Simulation summary

Compound	Case	Functional	Remark	Thermodynamic charge-state transition energy (+1/0) measured from the valence band top of amorphous In2O3 [eV]
missing In atom with H added, near the boundary of amorphous HfO2 on amorphous In2O3	within non-crystalline In2O3, 3.0 Å from interface no. 1	DFT-HSE06	one site in one model; a metastable level; the glass itself may hold the carrier; includes a wider rearrangement of the stack; its depth differs with its charge; this method missed its lab check	0.55